{"formula": "(001) monoclinic Sr-Ga-Bi compound Sr4GaBi surface", "sg": "C2/c", "case": "film thickness 12.3 Å", "xc": "PET-MAD-S 1.6 (machine-learned potential)", "surface energy [J/m²]": 0.48}
{"formula": "FePt4Ni4", "sg": "I4/mmm", "case": "(110) surface, 11.1 Å film", "xc": "r2SCAN+rVV10", "surface energy [J/m²]": 2.42}
{"formula": "(010) monoclinic BiSb3Te6 surface", "sg": "P21/m", "case": "film thickness 4.3 Å", "xc": "PET-MAD-S 1.6 (machine-learned potential)", "surface energy [J/m²]": 0.19}
{"formula": "(110) tetragonal nickel tantalum oxide NiTaO4 surface", "sg": "I41md", "case": "film thickness 11.6 Å", "xc": "r2SCAN+rVV10", "surface energy [J/m²]": 1.36}
{"formula": "(010) monoclinic BaI2O6 surface", "sg": "C2/c", "case": "film thickness 7.9 Å", "xc": "GGA-PBEsol", "surface energy [J/m²]": 0.32}
{"formula": "(010) orthorhombic gold indium antimonide Au3In5Sb surface", "sg": "Imm2", "case": "film thickness 20.9 Å", "xc": "WC", "remark": "doubtful: it includes the strain energy of another functional's geometry", "surface energy [J/m²]": 0.71}
{"formula": "(110) monoclinic lanthanum copper fluoride LaCu2F6 surface", "sg": "C2/m", "case": "film thickness 14.7 Å", "xc": "GGA-PBEsol", "surface energy [J/m²]": 0.29}
{"formula": "(100) monoclinic ScCuSSe surface", "sg": "C2/m", "case": "film thickness 12.4 Å", "xc": "r2SCAN+SOC", "remark": "doubtful: it includes the strain energy of another functional's geometry", "surface energy [J/m²]": 0.39}
{"formula": "KInSbH", "sg": "R3m", "case": "(11-20) surface, 11.3 Å film", "xc": "HSE", "surface energy [J/m²]": 0.38}
{"formula": "(110) cubic Zr-Ag-Zn compound ZrAgZn2 surface", "sg": "Fm-3m", "case": "film thickness 9.0 Å", "xc": "PET-OMat-S (machine-learned potential)", "surface energy [J/m²]": 1.18}
{"formula": "Mg4TiPt5", "sg": "P4/mmm", "case": "(110) surface, 8.3 Å film", "xc": "r2SCAN+SOC", "remark": "doubtful: it includes the strain energy of another functional's geometry", "surface energy [J/m²]": 1.58}
{"formula": "(110) monoclinic V-Ni compound VNi5 surface", "sg": "C2/m", "case": "film thickness 12.5 Å", "xc": "r²SCAN", "surface energy [J/m²]": 2.84}